Within PET-OMat-S (machine-learned potential), In2GaAl2Sb5 (space group R3m) (at 1 GPa) is found to have a volume of 31.9 Å³/atom.